LiNa2S4Sb (I-4, #82) / HSE (remark: doubtful: it includes the strain energy of another functional's geometry) / formation energy -0.9 eV atom⁻¹
Al2Ga2P3Sb (Cm, #8) / WC (remark: doubtful: it includes the strain energy of another functional's geometry) / formation energy -0.4 eV atom⁻¹
Fe2Rh2Pd3 (R3m) / HSE (remark: doubtful: it includes the strain energy of another functional's geometry) / formation energy -0.2 eV atom⁻¹
CoNi4Au3 (Cmmm) / GGA-PBEsol / formation energy 0.1 eV atom⁻¹
La2AsTe (P63/mmc) / MS0 / formation energy -1.7 eV atom⁻¹
Ge2O6SnZn (R3, #146) / rev-vdW-DF2 / formation energy -1.7 eV atom⁻¹
AgVS2 (P63/mmc) / GGA-PBEsol / formation energy -0.7 eV atom⁻¹
Pt2NbS6 (C2/m) / rVV10 / formation energy -0.6 eV atom⁻¹
hexagonal uranous-uranic oxide / MACE-MPA-0 (machine-learned potential) / formation energy -3.4 eV atom⁻¹ [experiment: U3O8 (orthorhombic, Amm2): formation enthalpy = -3574.8 kJ/mol (298 K)]
Fe3Ni (Cmmm, #65) / vdW-DF-cx / formation energy 0.0 eV atom⁻¹
Au2Ca3Mg2P4 (P-3m1, #164) / MACE-MPA-0+D3(BJ) (machine-learned potential) / formation energy -1.0 eV atom⁻¹
red copper oxide (Imma, #74) / RPA@r2SCAN / formation energy -0.4 eV atom⁻¹ [experiment: Cu2O (cuprite, Pn-3m): formation enthalpy = -168.6 kJ/mol (298 K)]
BaVAsO6 (P-31c) / MS0 / formation energy -2.3 eV atom⁻¹
Sr2LiAgP2 (Pmm2) / r2SCAN+SOC (remark: doubtful: it includes the strain energy of another functional's geometry) / formation energy -1.0 eV atom⁻¹
Co9InSn2 (P-3m1, #164) / DFT-LDA (remark: doubtful: it includes the strain energy of another functional's geometry) / formation energy 0.1 eV atom⁻¹
CuScSeTe (R3m) / GGA-PBEsol / formation energy -0.7 eV atom⁻¹
Ag3Cu3Sb2Sn2 (Pm, #6) / DFT-LDA / formation energy 0.1 eV atom⁻¹
Hg2S2SeZn (I4mm, #107) / DFT-LDA / formation energy -0.3 eV atom⁻¹
MgHg2Be2Se5 (I-4m2) / r²SCAN / formation energy -0.7 eV atom⁻¹
Ru4NiRh3Co6 (Pm) / SevenNet-l3i5 (machine-learned potential) / formation energy 0.1 eV atom⁻¹
AsCuZn (P63mc, #186) / HSE (remark: doubtful: it includes the strain energy of another functional's geometry) / formation energy -0.2 eV atom⁻¹
Ir4Mg3Si (I4/mmm) / GGA-PBEsol / formation energy -0.4 eV atom⁻¹
GaGeScTe4, 2D form / r²SCAN / formation energy -0.6 eV atom⁻¹
CdCu2S3SeSn (Cc, #9) / GGA-PBEsol / formation energy -0.3 eV atom⁻¹
AlIn3N2Sb2 (Amm2, #38) / r²SCAN / formation energy 0.1 eV atom⁻¹
CoFe6Si (P4/mmm, #123) / SevenNet-0 (machine-learned potential) / formation energy -0.2 eV atom⁻¹
BaLi4Se3 (Cmcm, #63) / optPBE-vdW (remark: doubtful: it includes the strain energy of another functional's geometry) / formation energy -1.5 eV atom⁻¹
Lu4S4Te3 (C2/m, #12) / DFT-LDA (remark: doubtful: it includes the strain energy of another functional's geometry) / formation energy -1.7 eV atom⁻¹
La3OPS2 (C2/m, #12) / GGA-PBEsol / formation energy -2.2 eV atom⁻¹
Cu3FeS4 (I-42m, #121) / r²SCAN / formation energy -0.4 eV atom⁻¹
O3SbSr (C2/m, #12) / GGA-PBEsol / formation energy -2.1 eV atom⁻¹
Sc3RhCu2Al3 (P-62m) / HSE (remark: doubtful: it includes the strain energy of another functional's geometry) / formation energy -0.7 eV atom⁻¹